Crystal & Symmetry & Functional & Result \\
\hline
C32H28Cl2CuN4O2 & P-1 & r²SCAN+rVV10 & electron mass (at 9° from a) 4.6 m_e; electron mass (at 17° from [011]) 19 m_e; electron mass (at 19° from [01−1]) 29 m_e \\
monoclinic rubidium beryllium oxide Rb$_2$BeO$_2$ & P2$_1$/c, #14 & r²SCAN & electron mass (at 16° from the normal to the ab plane) 0.40 m_e; electron mass (along b) 0.43 m_e; electron mass (at 16° from a) 0.45 m_e \\
C15H18N2O4 & P-1 & r²SCAN+rVV10 & electron mass (at 8° from the normal to the ab plane) 2.5 m_e; electron mass (at 7° from b) 11 m_e; electron mass (at 3° from the normal to the bc plane) 41 m_e \\
C14H10BrN3 & Cc & r²SCAN+rVV10 & electron mass (at 2° from the normal to the bc plane) 3.6 m_e; electron mass (at 2° from c) 9.6 m_e; electron mass (along b) 16 m_e \\